DFT results

clean (0001)-oriented β-Si3N4 surface, etch step *Si + *NH2 + HF(g) → *Si-F + NH3(g) (HF turning NH2 into NH3; once the site has reacted with 2 HF), lateral cell size: 1.50 nm² | r2SCAN+rVV10 (remark: other bonds change too; the surface is metastable, as it has a lower form) | zero-point correction to the reaction energy (from the separated reactants to the separated products) -0.01 eV
Si(100)(2×1)-H, one H atop each dimer atom, etch step F2(g) → F (on a further Si and a further Si) + F (on its neighbour Si), with the surface's Si-Si parted (the first reaction of F2 near the Si-Si back bond of (*Ge)(*Si)(*SiH)SiH; Ge in place of one of the site's Si neighbours), in-plane supercell area: 1.18 nm2 | r2SCAN+rVV10 | zero-point correction to the reaction energy (from the separated reactants to the product) 0.04 eV
Ru(0001) clean surface, reaction Si2H6 → SiH3* + SiH3* (dissociative adsorption), 1.01 nm² simulation cell | r2SCAN+rVV10 (remark: other bonds change too) | zero-point correction to the reaction energy (from the separated reactants to the product) -0.10 eV
Si0.5Ge0.5(100)-(2×1) surface, each dimer atom capped by one Cl, etch step (*Si)SiCl3 + Cl(g) → *Si• + SiCl4(g) (Cl• breaking the last Si-Si back bond; once the site has reacted with 2 Cl2), in-plane supercell area: 1.22 nm2 | r2SCAN+rVV10 (remark: includes the strain of a crowded layer; one random arrangement of the alloy; other bonds change too; without the halogen atom's spin-orbit coupling) | zero-point correction to the reaction energy (from the separated reactants to the separated products) 0.02 eV
α-cristobalite SiO2(101) with 4.9 single silanols per nm², reaction O-H* + Mo(NMe2)4 → O-Mo(NMe2)3* + HNMe2 (first ligand exchange), 1.63 nm² cell | r2SCAN+rVV10 (remark: a structure isn't fully relaxed) | zero-point correction to the reaction energy (from the separated reactants to the separated products) 0.01 eV